Formula  Case  Theory  Remark  Bader charge of the reacting Mo atom at the transition state [e]  Bader charge of the reacting Hf atom at the transition state [e]  Bader charge of the reacting N atom at the transition state [e]
clean Mo(110)  reaction Hf(NMe2)4 → Hf(NMe2)3* + NMe2* (Hf(NMe2)4 = tetrakis(dimethylamido)hafnium) at a full inhibitor layer of ethanol (bound by EtOH → C2H5O* + ½ H2; 5.9 per nm²), less one molecule per cell,, lateral cell area: 1.54 nm²  r2SCAN+rVV10  the inhibitors move aside, over an unknown barrier; the reference layer relaxed to a lower form  0.17  2.31  -1.17